Computed values

amorphous SiO2 with 4.1 OH per nm², band of the antisymmetric N-C stretch of CH3 bonded to N (mixed with the skeletal bend at Si bonded to C, two N and O; rock of CH3 bonded to N; one mode per cell) at the reacting site after the step O-H* + SiMe2(NMe2)2 → O-SiMe(NMe2)2* + CH4, 1.5 nm² cell; rev-vdW-DF2 (remark: such values missed their lab check in r2SCAN+rVV10; one small patch, and a learned potential made the glass; the product may have lower forms); harm. freq. 1173 cm-1
hydroxylated monoclinic ZrO₂(-111) with terminal OH, bridging OH and H₂O densities of 2.3, 2.3 and 2.3 nm⁻² respectively, band of the bend of OH bonded to Zr (3 modes per cell), simulation cell of 1.3 nm²; r2SCAN+rVV10 (remark: such values missed their lab check in r2SCAN+rVV10); mean harmonic wavenumber weighted by IR intensity 688 cm-1; harmonic wavenumber ν̃ of the deuterated analogue (D instead of H) 528 cm-1
hydroxylated m-HfO₂(-111) with 2.3 terminal and 2.3 bridging OH groups per nm², band of the O-H stretch of OH bonded to Hf (one mode per cell) at the reacting site before the step O-H* + SiMe3Cl → O-SiMe3* + HCl, simulation cell of 1.3 nm²; r2SCAN+rVV10 (remark: such values missed their lab check in r2SCAN+rVV10); harm. freq. 3809 cm-1; anharmonicity-corrected wavenumber (Morse model) 3623 cm-1; harmonic wavenumber ν̃ of the deuterated analogue (D instead of H) 2772 cm-1
Si, substitutional S adjacent to N at an interstitial site, charge +1, Cs symmetry, local vibrational mode: the 2nd highest of 3; RPBE at r2SCAN's lattice; harmonic wavenumber for a supercell of 64 lattice sites with single-k-point sampling 682 cm-1
beta-Si3N4 [P63/m], C on N's site next to interstitial O, charge +1, Cs symmetry, local vibrational mode: the 2nd highest of 2, in a phonon gap; r²SCAN (remark: its lab check passed, but had no case like this); harm. freq. 814 cm-1; harmonic LVM frequency (defect carbon as ¹³C instead of ¹²C) 805 cm-1; harmonic wavenumber after ¹⁶O → ¹⁸O isotopic substitution of the defect's oxygen 799 cm-1; harmonic wavenumber for ²⁸Si → ³⁰Si substitution at a site 1.63 Å from the O atom of the defect 806 cm-1
OH-terminated α-Al₂O₃(0001) with 15.3 bridging OH nm⁻², band of the bend of OH bonded to two Al (the 3rd highest in wavenumber of 3 such; one mode per cell) at the reacting site before the step O-H* + HfI4 → O-HfI3* + HI, simulation cell of 1.4 nm²; rev-vdW-DF2 (remark: such values missed their lab check in r2SCAN+rVV10; less sure, as it couples to atoms that were held); harm. freq. 741 cm-1
c-In₂O₃, C replacing O, charge +2, C1 symmetry, local vibrational mode: the highest of 3, mainly a stretch of O-C; PBEsol at r2SCAN's lattice (remark: its lab check passed, but had no case like this); harm. freq. 1408 cm-1
clean Ru(0001), band of the in-plane vibration of H bonded to three Ru (the higher in wavenumber of 2 such; one mode per cell) at the reacting site after the step aniline → NHPh* + H* (aniline dissociates at a bond to H), simulation cell of 1.0 nm²; rev-vdW-DF2 (remark: such values missed their lab check in r2SCAN+rVV10; the product may have lower forms); harm. freq. 786 cm-1
4H-SiC [P6₃mc, no. 186], Cl replacing C adjacent to a Si antisite on the C site, 4H polytype, charge +1, Cs symmetry, local vibrational mode: the 3rd highest of 3, mainly a stretch of Si-Si, in a phonon gap; PBEsol at r2SCAN's lattice (remark: its lab check passed, but had no case like this; the structure may be metastable in r2SCAN); harm. freq. 624 cm-1